1. LiSrP (P-6m2): rSCAN heat of formation -1.06 eV/atom
2. monoclinic Na4GaI2Cl3 (No. 8): WC (remark: doubtful: it includes the strain energy of another functional's geometry) heat of formation -1.43 eV/atom
3. Cs3In2I5 (C2/m): MS0 (remark: doubtful: it includes the strain energy of another functional's geometry) heat of formation -1.24 eV/atom
4. cubic Cd2Y (No. 227): MACE-MPA-0 (machine-learned potential) heat of formation -0.29 eV/atom
5. tetragonal LuTeCl (No. 129): DFT-HSE06 heat of formation -1.81 eV/atom
6. rhombohedral HfZrNbN2 (No. 160): MS0 heat of formation -1.37 eV/atom
7. rhombohedral Ti2Pt2GeC (No. 160): DFT-PBEsol heat of formation -0.15 eV/atom
8. cubic perovskite CsCaCl3 (Pm-3m): SevenNet-0 (machine-learned potential) heat of formation -2.37 eV/atom
9. Hf2ZrTiN4 (Cmmm): DFT-r2SCAN heat of formation -1.97 eV/atom
10. orthorhombic Hf2CdN (No. 63): OFR2 heat of formation -1.06 eV/atom
11. tetragonal Cs2MgGeTe4 (No. 121): DFT-r2SCAN heat of formation -0.88 eV/atom
12. tetragonal TiVRu2Si4 (No. 123): DFT-HSE06 heat of formation -0.51 eV/atom
13. rhombohedral La6BiS12 (No. 148): MACE-MPA-0 (machine-learned potential) heat of formation -1.71 eV/atom
14. trigonal sodium hexafluorobismuthate (No. 149): DFT-PBEsol heat of formation -2.16 eV/atom
15. BeZnSi2As4 (I-42m): DFT-PBEsol heat of formation -0.17 eV/atom
16. rhombohedral Ni3Se4O2 (No. 146): DFT-HSE06 (remark: doubtful: it includes the strain energy of another functional's geometry) heat of formation -0.28 eV/atom
17. NaBiSeTe (R3m): PET-MAD-S 1.6+D3(BJ) (machine-learned potential) heat of formation -0.77 eV/atom
18. ZnLaScCd (F-43m): vdW-DF2 (remark: doubtful: it includes the strain energy of another functional's geometry) heat of formation -0.30 eV/atom
19. rhombohedral YNaSTe (No. 160): optPBE-vdW heat of formation -1.63 eV/atom
20. antifluorite Rh2As: RPA@r2SCAN heat of formation -0.45 eV/atom
21. rhombohedral Pb2HgSn2S5 (No. 166): vdW-DF3-opt1 (remark: doubtful: it includes the strain energy of another functional's geometry) heat of formation -0.52 eV/atom
22. orthorhombic Mg3InSc4Ni2 (No. 38): MACE-MPA-0 (machine-learned potential) heat of formation -0.30 eV/atom
23. trigonal BaSrCa2O2S2 (No. 156): DFT-r2SCAN heat of formation -2.60 eV/atom
24. Ta3NbN4 (P-6m2): r2SCAN-L heat of formation -1.29 eV/atom
25. tetragonal Pt4Se3S (No. 121): DFT-PBEsol heat of formation -0.29 eV/atom
26. rhombohedral Ni3In2Sn (No. 155): BEEF-vdW heat of formation -0.09 eV/atom
27. monoclinic Cu2ZrSe3 (No. 12): DFT-HSE06 heat of formation -0.93 eV/atom
28. tetragonal Nb2Mo (No. 139): OFR2 (remark: doubtful: it includes the strain energy of another functional's geometry) heat of formation -0.10 eV/atom
29. cubic Fr2CsAuF6 (No. 225): PET-MAD-S 1.6 (machine-learned potential) heat of formation -2.22 eV/atom
30. Ca2Pd2Sn (Immm): DFT-HSE06 heat of formation -0.88 eV/atom
31. monoclinic BaSr3Zn4In4 (No. 6): DFT-PBEsol heat of formation -0.36 eV/atom
32. orthorhombic ZrTiPd (No. 63): LAK (remark: doubtful: it includes the strain energy of another functional's geometry) heat of formation -0.34 eV/atom